Computed values

GGA-PBEsol run on hexagonal LaNi₂Ga (space group P6₃/mmc, #194), (101̄0) surface, 14.4 Å slab finished: E_surf = 1.76 J/m^2
HSE06 run on hexagonal Sc₃NiAl₃Si₂ (space group P6̄2m, #189), (101̄0) surface, 11.3 Å slab (remark: doubtful: it includes the strain energy of another functional's geometry) finished: E_surf = 1.40 J/m^2
r²SCAN run on SrZnGa2Sn (space group Imm2), (100) surface, 8.9 Å film finished: E_surf = 0.63 J/m^2
r²SCAN run on Au3In2Bi (space group Cmcm), (010) surface, 11.5 Å film (remark: doubtful: it includes the strain energy of another functional's geometry) finished: E_surf = 0.67 J/m^2
GGA-PBEsol run on orthorhombic MoNiB₂ (space group Pnma, #62), (001) surface, 4.5 Å slab finished: E_surf = 2.54 J/m^2
GGA-PBEsol run on trigonal CaYCu₂Ge₂ (space group P3̄m1, #164), (112̄0) surface, 8.4 Å slab finished: E_surf = 1.36 J/m^2
HSE06 run on orthorhombic Ir₂Rh (space group Immm, #71), (001) surface, 16.2 Å slab (remark: doubtful: it includes the strain energy of another functional's geometry) finished: E_surf = 3.57 J/m^2
r²SCAN run on antifluorite Mg2Ge (space group Fm-3m), (111) surface, 11.0 Å film finished: E_surf = 0.66 J/m^2
r²SCAN run on hexagonal BaMo₃Te₃ (space group P6₃/m, #176), (0001) surface, 6.8 Å slab finished: E_surf = 0.80 J/m^2
HSE06 run on monoclinic Co₂Pd₃Ni₄ (space group C2/m, #12), (110) surface, 10.2 Å slab (remark: doubtful: it includes the strain energy of another functional's geometry) finished: E_surf = 1.43 J/m^2
r²SCAN run on hexagonal Mg₃La₃Au₂In (space group P6̄2m, #189), (101̄0) surface, 13.1 Å slab finished: E_surf = 1.03 J/m^2
GGA-PBEsol run on tetragonal V₅RhPt₄ (space group P4/mmm, #123), (110) surface, 3.8 Å slab finished: E_surf = 2.80 J/m^2
HSE06 run on tetragonal Co₂NiGa₃ (space group P4/mmm, #123), (110) surface, 7.9 Å slab (remark: doubtful: it includes the strain energy of another functional's geometry) finished: E_surf = 0.61 J/m^2
PET-OMat-S (machine-learned potential) run on monoclinic Na₄GaI₅ (space group C2/m, #12), (100) surface, 13.1 Å slab finished: E_surf = 0.23 J/m^2
HSE06 run on Sr2Ir (space group Fm-3m), (110) surface, 7.6 Å film (remark: doubtful: it includes the strain energy of another functional's geometry) finished: E_surf = 0.63 J/m^2
GGA-PBEsol run on trigonal Pt₇Au₂ (space group P3̄1m, #162), (0001) surface, 6.9 Å slab finished: E_surf = 1.82 J/m^2
HSE06 run on tetragonal Cs₂NiH₄ (space group I4/mmm, #139), (100) surface, 12.2 Å slab finished: E_surf = 0.19 J/m^2
HSE06 run on hexagonal CaZnPH (space group P6₃mc, #186), (112̄0) surface, 7.9 Å slab finished: E_surf = 0.74 J/m^2
HSE06 run on L12 Fe₃Pt, (311) surface, 4.4 Å slab (remark: doubtful: it includes the strain energy of another functional's geometry) finished: E_surf = 1.93 J/m^2
PET-MAD-S 1.6 (machine-learned potential) run on tetragonal Tl₂ZnF₄ (space group I4/mmm, #139), (100) surface, 8.2 Å slab finished: E_surf = 0.29 J/m^2
vdW-DF-C09 run on LaRuIrP2 (space group P4/nmm), (100) surface, 4.2 Å film (remark: doubtful: it includes the strain energy of another functional's geometry) finished: E_surf = 1.90 J/m^2
optB88-vdW run on TiRhCuSn (space group F-43m), (110) surface, 6.6 Å film (remark: doubtful: it includes the strain energy of another functional's geometry) finished: E_surf = 1.28 J/m^2
r²SCAN run on rhombohedral Ta₆Co₇ (space group R3̄m, #166), (101̄1) surface, 12.3 Å slab finished: E_surf = 3.28 J/m^2
vdW-DF run on trigonal In₂GaN₃ (space group P3̄m1, #164), (101̄0) surface, 11.0 Å slab (remark: doubtful: it includes the strain energy of another functional's geometry) finished: E_surf = 1.62 J/m^2
GGA-PBEsol run on SrIr2In2 (space group P4/nmm), (100) surface, 6.7 Å film finished: E_surf = 1.11 J/m^2
HSE06 run on trigonal ScZr₂N₃ (space group P3̄m1, #164), (101̄0) surface, 5.5 Å slab (remark: doubtful: it includes the strain energy of another functional's geometry) finished: E_surf = 3.06 J/m^2
GGA-PBEsol run on rhombohedral Sc₅C (space group R3̄m, #166), (112̄0) surface, 4.9 Å slab finished: E_surf = 1.59 J/m^2
vdW-DF-cx run on Ba2LaRh (space group P4/nmm), (100) surface, 8.2 Å film (remark: doubtful: it includes the strain energy of another functional's geometry) finished: E_surf = 0.91 J/m^2
GGA-PBEsol run on InGa4P4Sb (space group Imm2), (100) surface, 7.9 Å film finished: E_surf = 0.66 J/m^2
HSE06 run on tetragonal BaCuAs (space group I4₁md, #109), (100) surface, 6.6 Å slab (remark: doubtful: it includes the strain energy of another functional's geometry) finished: E_surf = 0.94 J/m^2
r²SCAN run on Ba2MgB2S6 (space group C2/m), (100) surface, 14.9 Å film finished: E_surf = 0.48 J/m^2
r²SCAN run on monoclinic Ru₂Si (space group C2/m, #12), (100) surface, 14.6 Å slab finished: E_surf = 2.83 J/m^2